Computed values

| Compound | Space group | Functional | Result |
|---|---|---|---|
| In4Se5S | I-4m2, tetragonal | r2SCAN+rVV10 | ρ 5.55 g/cm³; energy above the lowest-energy combination of other phases 17 meV/atom; cohesive energy of the solid 3.39 eV per atom |
| FeAl3Si2 | Pbcn, orthorhombic | r²SCAN | ρ 3.75 g/cm³; energy above the lowest-energy combination of other phases 16 meV/atom; cohesive energy of the solid 4.28 eV per atom; DOS at E_F 0.29 per eV per atom |
| ScNiAs | P-62m, hexagonal | r²SCAN | ρ 6.52 g/cm³; energy above the lowest-energy combination of other phases 39 meV/atom; cohesive energy of the solid 4.89 eV per atom; DOS at E_F 0.27 per eV per atom |
| Ga3AlN4 | Pm, monoclinic | r²SCAN | ρ 5.45 g/cm³; energy above the lowest-energy combination of other phases 4 meV/atom; cohesive energy of the solid 4.80 eV per atom |
| NaLiCa2Mn2V4(PO4)6 | P1, triclinic | r2SCAN+U | ρ 3.66 g/cm³; energy above the lowest-energy combination of other phases 33 meV/atom |
| Ni3RhSe8 | R-3, rhombohedral | r²SCAN | ρ 6.94 g/cm³; energy above the lowest-energy combination of other phases 20 meV/atom; cohesive energy of the solid 3.66 eV per atom; DOS at E_F 0.40 per eV per atom |
| Bi2GeWO8 | P-1, triclinic | r²SCAN | ρ 8.82 g/cm³; energy above the lowest-energy combination of other phases 56 meV/atom; cohesive energy of the solid 5.04 eV per atom |
| Nb2ReRuAu2 | Pmma, orthorhombic | PBEsol | ρ 14.85 g/cm³; energy above the lowest-energy combination of other phases 65 meV/atom; DOS at E_F 0.41 per eV per atom |
| LiY11W12O48 | Cm | r2SCAN+U | ρ 7.10 g/cm³; energy above the lowest-energy combination of other phases 95 meV/atom |
| TaPt27Au17B6 | P3m1, trigonal | LDA | ρ 19.77 g/cm³; energy above the lowest-energy combination of other phases 69 meV/atom; DOS at E_F 0.44 per eV per atom |
| MgNi2O4 | Pmma, orthorhombic | r2SCAN+U | ρ 4.90 g/cm³; energy above the lowest-energy combination of other phases 12 meV/atom |
| CuTaF6 | R-3, rhombohedral | r²SCAN | ρ 5.32 g/cm³; energy above the lowest-energy combination of other phases 54 meV/atom; cohesive energy of the solid 5.02 eV per atom |